Formula	Space group	Method	Result
La2Zr2O5Se2	I4/mmm	r²SCAN	shear modulus 51 GPa; Young's modulus 132 GPa
Cd2SiS4	I-42m	strained cells' levels (r2SCAN, without spin-orbit coupling)	electrons' deformation potential 4.4 eV
HfGeO4	I41/a	HSE06	computed least direct gap 6.40 eV; computed band gap with spin-orbit coupling 6.22 eV; density 8.46 g/cm³; energy above competing phases -17 meV/atom
aluminate sodalite Cd4Al6O12Te	-	DD-r2SCANH with spin-orbit coupling	excess of the least direct gap over the band gap by DD-r2SCANH 0.00 eV